Simulation summary

| Crystal | Symmetry | Case | Method | Remark | Result |
|---|---|---|---|---|---|
| cubic Cs2AgRhCl6 | #225 | - | PET-MAD-S 1.6 (machine-learned potential) | - | lowest zone-center optical phonon frequency (negative if imaginary) 58.80 1/cm |
| tetragonal VRu2Zn | #123 | -1.5% [110] uniaxial strain | hybrid DFT (HSE06) | - | electronic DOS in a window of about ±0.2 eV centered on the Fermi energy 0.463 states/eV per atom; avg. Fermi velocity vF 4.772 10⁵ m/s; strain energy 2.999 meV atom⁻¹; axial stress under uniaxial loading (tensile positive) -4.844 GPa |
| tetragonal TiNbC | #109 | - | DFT (r2SCAN) | - | average volume per atom 13.6 Å³ per atom |
| MgHg2Te3 | Imm2 | at 2 GPa | PBEsol+D3(BJ) | - | calculated Eg (direct) 0.610 eV |
| trigonal Re2S2SeTe | #156 | - | DFT (LDA) | - | electronic DOS in a window of about ±0.2 eV centered on the Fermi energy 0.690 states/eV per atom |
| LaPtAs | P-6m2 | - | rSCAN | - | formation energy per atom -1.44 eV per atom |
| tetragonal LaLu2In3 | #123 | - | hybrid DFT (HSE06) | - | lowest zone-center optical phonon frequency (negative if imaginary) 59.34 1/cm |
| orthorhombic HgCd3Te4 | #38 | - | LDA+SOC | - | lowest zone-center optical phonon frequency (negative if imaginary) 23.35 1/cm |
| cubic Hf3In | #223 | - | LAK | - | average volume per atom 22.7 Å³ per atom |
| tetragonal In2GeTe | #122 | biaxially strained by -1.6% in the (001) plane | PET-MAD-S 1.6 (machine-learned potential) | - | lowest zone-center optical phonon frequency (negative if imaginary) 37.71 1/cm |
| CaLaS2 | P4/mmm | - | DFT (r2SCAN) | - | bulk elastic modulus 73 GPa |
| monoclinic MgHg3SSe2Te | #8 | biaxially strained by +1.2% in the (100) plane | DFT-PBEsol | without LO-TO splitting | highest optical phonon frequency at Γ 314 1/cm |